Calculated properties

Task: estimate the LAK on r2SCAN geometries result for a Ga atom (bonded to 4 O; 2.62 Å from the defect) at an O vacancy holding two H (charge 0; as two H on metals; the missing O was bonded to 3 Ga; nearest metals Ga at 1.9 Å, Ga at 2.0 Å, Ga at 2.1 Å, Ga at 3.7 Å and Ga at 3.9 Å) in amorphous InGaO_x (In/Ga = 1/5) (remark: such values missed their lab check; a learned potential made the glass).
Answer: C_Q(⁷¹Ga) 23.2 MHz

Task: estimate the HSE06 on r2SCAN geometries result for a Ga atom (bonded to 4 O; 3.62 Å from the defect) at an O vacancy holding one H (charge +1; as H on metal; the missing O was bonded to 3 Ga; nearest metals Ga at 1.7 Å, Ga at 2.1 Å, Ga at 3.0 Å, Ga at 3.0 Å and Zn at 3.1 Å) in amorphous Ga-Zn oxide (Ga:Zn = 2:1) (remark: such values missed their lab check; a learned potential made the glass).
Answer: C_Q(⁷¹Ga) -10.5 MHz

Task: estimate the HSE06 on r2SCAN geometries result for a Ga atom (bonded to 5 O at 1.87 to 1.98 Å) (the higher in coupling of 2 such) in amorphous In-Ga oxide (In:Ga = 1:2) (defect-free, quenched sample 7) (remark: such values missed their lab check; a learned potential made the glass).
Answer: C_Q(⁷¹Ga) 12.9 MHz

Q: What does LAK on r2SCAN geometries give for a Ga atom (neighbours O at 1.87, 1.89 and 1.94 Å; H at 1.54 Å; nearest metal Ga at 3.04 Å; 1.54 Å from the defect) at an O vacancy with one H 2.0 Å away (charge -1; as H on metal; the missing O was bonded to 3 Ga; the metals nearest to the vacant site are Ga at 1.2 Å, Ga at 1.5 Å, Ga at 2.9 Å, Ga at 3.3 Å and Ga at 3.5 Å) in amorphous Ga-Zn oxide (Ga:Zn = 5:1) (remark: such values missed their lab check; a learned potential made the glass; metals trap two of the electrons; includes a lasting rearrangement of the glass)?
A: The C_Q(⁷¹Ga) is -31.8 MHz and the electric field gradient asymmetry parameter is 0.29.

Task: estimate the LAK on r2SCAN geometries result for a Ga atom (bonded to 5 O; 2.38 Å from the defect) (the higher in coupling of 2 such) at interstitial H (charge +1; as a hydroxyl; nearest metals Ga at 2.4 Å, Ga at 2.4 Å, Zn at 2.4 Å, Ga at 2.8 Å and Zn at 3.1 Å) in amorphous mixed oxide of indium, gallium and zinc in the atomic proportions 1:4:1 (remark: such values missed their lab check; a learned potential made the glass).
Answer: C_Q(⁷¹Ga) 16.3 MHz